DFT results

| crystal | symmetry | case | theory | result |
|---|---|---|---|---|
| MoTa | #65 | (001) in-plane biaxial strain of +1.6%, no out-of-plane cell relaxation | MACE-MPA-0 (machine-learned potential) | strain energy E_s 13.18 meV per atom; mean in-plane stress σ_∥ (positive = tensile) 7.375 GPa |
| ordered Ge1.5Si1.5N4 | #174 | - | DFT (PBE) | conduction-band effective mass 0.36 m₀ |
| W2InCuO8 | #15 | - | DFT (PBEsol) | computed energy gap 0.70 eV |
| ordered GaAs0.5Sb0.5 | #115 | - | DFT (PBE) | formation energy from the elements -0.23 eV per atom |
| ordered Ba0.5Ca0.5FCl | #99 | +1.6% axial strain in the [001] direction | HSE06@PBE | computed min. direct gap 6.463 eV |
| InGaSe2 | P-6m2 | - | HSE06@PBE | computed min. direct gap 1.255 eV |
| Sn2PbSe3 | #164 | -1.5% axial strain in the [0001] direction | DFT (PBEsol) | strain energy E_s 0.912 meV per atom; uniaxial stress (tension positive) -0.700 GPa |
| CoHgBa2O4 | #123 | - | PET-OMat-S (machine-learned potential) | elastic stiffness c44 10.87 GPa |